First-principles data

- RhTaO₄ [#13], platinum-on-rhodium substitution (Pt_Rh), 1 in 4: r2SCAN lattice parameter along the a axis 4.558 angstrom, unit cell dimension b 5.709 angstrom, lattice parameter c 5.140 angstrom, average nearest-neighbor distance at the 6-coordinate dopant site 2.063 angstrom, relative change in volume per atom 1.055 %
- Ti2Ta2Ge3Si5 [C2], As substituting for Si (next to 4 Ge, 5 Si, 3 Ta and 2 Ti), 1 in 10: PBEsol ΔE_sub 0.45 eV
- Mg6ZnAl [P3m1], neutral Zn-on-Mg antisite (site 2 of 2), 72-atom cell, from the pure elements: r2SCAN ΔEf 0.08 eV
- HfGe₃Si₂N₈ [#160], neutral vacant nitrogen site (Va_N) (next to 2 Ge, 1 Hf and 1 Si), 28-atom cell, from the pure elements: PBEsol ΔEf 2.66 eV
- Rb2VCl5Br [I4mm], Ta substituting for V, 1 in 4: r2SCAN (remark: doubtful: the run may have ended in a false, metastable or unconverged electronic or spin state) ΔE_sub -2.23 eV
- Hf2ZnC, (10-10) film, about 8 Å thick (on the ordered crystal's own axes), with Pb for the outermost Zn: PBEsol nearest-neighbor distance averaged over all atoms 2.365 angstrom, separation of the outermost nuclei along the surface normal 7.423 angstrom, distance from a substituted site to the nearest host atom in the film 2.984 angstrom
- Sr₂MgS₃(101̄0) surface [#164], 3.5 Å film: TASK ionization energy 3.54 eV
- Fe₂CoAl₄ [#139]: PBEsol (remark: doubtful: the average over energy may be far from the value at the Fermi level itself, and can even change the other way) DOS within ~0.4 eV of EF 0.770 states/eV per atom
- YB₂C(100) surface [#55], 13.4 Å film: r2SCAN nearest-neighbor distance averaged over all atoms 1.825 angstrom, film thickness (nucleus to nucleus) 12.52 angstrom, shortest interatomic contact 1.501 angstrom
- Hf₉Re₄O₃ [#194], neutral rhenium self-interstitial (Reᵢ), 32-atom cell: r2SCAN DOS within ~0.4 eV of EF 0.572 states/eV per atom
- Mg2Ge [P4/nmm], Cd substituting for Mg (12-fold site), 1 in 16: HSE06 DOS within ~0.4 eV of EF 0.198 states/eV per atom
- TaSn₂S₃Se₃ [#156], neutral selenium-on-tin antisite defect (Se_Sn) (site 2 of 2), 36-atom cell: r2SCAN DOS within ~0.4 eV of EF 0.231 states/eV per atom